Simulation summary

- cubic Li (Im-3m, #229), uniaxial strain ∥ [001]: -2.4%: GGA-PBEsol resistivity times mean free path, ρλ (in the basal plane) 9.427 10⁻¹⁶ Ω m², resistivity times mean free path, ρλ (along c) 9.396 10⁻¹⁶ Ω m², energy relative to the unstrained cell -0.142 meV/atom, uniaxial stress, positive in tension 0.092 GPa
- B11 TiAu (P4/nmm, #129): r²SCAN resistivity times mean free path, ρλ (in the basal plane) 11.25 10⁻¹⁶ Ω m², resistivity times mean free path, ρλ (along c) 27.22 10⁻¹⁶ Ω m²
- tetragonal Sc2HfInC (P4/mmm, #123): GGA-PBEsol resistivity times mean free path, ρλ (in the basal plane) 22.91 10⁻¹⁶ Ω m², resistivity times mean free path, ρλ (along c) 17.71 10⁻¹⁶ Ω m², Poisson's ratio (Hill average) 0.189, longitudinal speed of sound in a polycrystal 5.840 km/s, transverse speed of sound in a polycrystal 3.616 km/s, elastic Debye temperature 452.9 K
- face-centered cubic Pt, uniaxial strain ∥ [001]: +3%: r²SCAN resistivity times mean free path, ρλ (in the basal plane) 3.649 10⁻¹⁶ Ω m², resistivity times mean free path, ρλ (along c) 3.734 10⁻¹⁶ Ω m², energy relative to the unstrained cell 5.926 meV/atom, uniaxial stress, positive in tension 4.461 GPa
- tetragonal WRhPtNi (I-4m2, #119): r²SCAN resistivity times mean free path, ρλ (in the basal plane) 11.47 10⁻¹⁶ Ω m², resistivity times mean free path, ρλ (along c) 8.505 10⁻¹⁶ Ω m²
- tetragonal Y4HfRu (P4/mmm, #123): GGA-PBEsol resistivity times mean free path, ρλ (in the basal plane) 15.01 10⁻¹⁶ Ω m², resistivity times mean free path, ρλ (along c) 15.56 10⁻¹⁶ Ω m², Poisson's ratio (Hill average) 0.322, longitudinal speed of sound in a polycrystal 3.452 km/s, transverse speed of sound in a polycrystal 1.770 km/s, elastic Debye temperature 199.5 K
- tetragonal TaRh (P4/nmm, #129): GGA-PBEsol resistivity times mean free path, ρλ (in the basal plane) 6.439 10⁻¹⁶ Ω m², resistivity times mean free path, ρλ (along c) 14.40 10⁻¹⁶ Ω m²
- tetragonal Mo2Al (I4/mcm, #140): GGA-PBEsol resistivity times mean free path, ρλ (in the basal plane) 16.81 10⁻¹⁶ Ω m², resistivity times mean free path, ρλ (along c) 7.361 10⁻¹⁶ Ω m², Poisson's ratio (Hill average) 0.295, longitudinal speed of sound in a polycrystal 6.483 km/s, transverse speed of sound in a polycrystal 3.493 km/s, elastic Debye temperature 469.7 K